Crystal	Symmetry	System	Theory	Result
TiO2	P3121	-1% uniaxial strain along [0001]	GFN1-xTB (tight binding)	energy relative to the unstrained structure 0.237 meV atom⁻¹; σ (uniaxial, tension positive) -0.432 GPa
NaH6TeO6F	R3	-	r2SCAN	theoretical minimum direct band gap 4.380 eV
AlB3N2P2	-	freestanding sheet, biaxial in-plane strain ε = -3%	PBEsol	energy relative to the unstrained structure 27.10 meV atom⁻¹; average in-plane stress σ2D (+ tensile, − compressive) -7.266 N/m
AgPbF6	P-1	lattice parameters set to AgSnF6 values	PBE+D3(BJ)	near-Fermi-level density of states (DOS, window half-width ≈ 0.2 eV) 0.560 states/eV per atom